{"compound": "[Ru(OH)(H2O)5]2+ (solvent: water)", "system": "geometry: octahedral, multiplicity: 2", "method": "B3LYP-D4/C-PCM with no outer waters", "Ru–O distance to the hydroxido ligand [Å]": 1.913, "shortest Ru–O(aqua) bond length [Å]": 2.064, "length of the longest ruthenium–water bond [Å]": 2.124}